{"compound": "Y5NiSe4 (yttrium nickel selenide)", "space_group": "I4/m", "system": "(001) in-plane biaxial strain of +1.6%", "method": "DFT-LDA", "average DOS within approximately ±0.2 eV of the Fermi level [states/eV per atom]": 0.744}
{"compound": "Hf6FeGa2", "space_group": "P-62m", "system": "at 8 GPa", "method": "PBEsol+DMFT", "computed E_gap [eV]": 0.00}